Formula  Space group  System  Method  Result
B6C  R-3m  -  DFT-LDA  mean density of states in a window of roughly ±0.4 eV centred on EF 0.162 states/eV per atom
CaLaSi2  Amm2  -  DFT (PBEsol)  theoretical bandgap 0.0 eV
InGa3N4  R3m  +0.75% shear strain between [1-100] and [11-20]  r2SCAN meta-GGA  E_strain 0.226 meV atom⁻¹; shear stress 0.777 GPa
Pb2SeTe  P-3m1  -  r2SCAN meta-GGA  ρ 6.505 g/cm³; average nearest-neighbour interatomic distance 3.081 angstrom; lattice parameter a 5.354 angstrom; lattice constant c 12.77 angstrom; mean distance d_avg of the 4 nearest atoms from the Pb site 3.089 angstrom